1. amorphous InGaZnO4 of low density (5.53 g/cm³), In atom (bonded to 5 O; 3.92 Å from the defect) at an O vacancy holding one H (charge +1; as H on metal; the missing O was bonded to 3 In and 1 Zn; nearest metals In at 1.8 Å, In at 2.5 Å, In at 2.8 Å, In at 2.9 Å and Zn at 3.0 Å): HSE06 on r²SCAN geometries (remark: such values missed their lab check, which had only other elements; a learned potential made the glass) ¹¹⁵In quadrupolar coupling constant C_Q 193 MHz
2. otherwise Cl-covered Si(001)-2×1, reaction H2S(g) → SH* + H* (dissociative adsorption) at the two atoms of one dimer (bare Si and bare Si), 2.36 nm² cell: RPBE//r²SCAN+rVV10 (remark: r2SCAN+rVV10 missed its lab check on barriers) Ea from the adsorbed state 0.21 eV, ETS − E(separated reactants) -0.40 eV, barrier for the reverse reaction 1.68 eV
3. non-crystalline HfO2 with 6.7 surface OH groups per square nanometer, reaction [C4H10O3P]H* + HfCp(NMe2)3 → [C4H10O3P]Hf(C5H5)(NMe2)2* + HNMe2 (HfCp(NMe2)3 = (cyclopentadienyl)tris(dimethylamido)hafnium) at a full inhibitor layer of butylphosphonic acid (bound by BuPO3H2 + OH* → PC4H10O3* + H2O; 3.3 per nm²), cell footprint 1.19 nm²: ωB97M-V//r²SCAN+rVV10 (remark: not checked against measurements; one patch of a glass that a learned potential made) reaction energy to the adsorbed products, relative to the separated reactants -1.24 eV, overall reaction energy, separated reactants to separated products -1.00 eV
4. diniobium nitride (Nb2N) [P-31m], Si_{N}, most favorable crystallographically distinct site: r²SCAN (remark: not checked against measurements) dissolution energy of Si with bulk Si and N2 as reference states 4.60 eV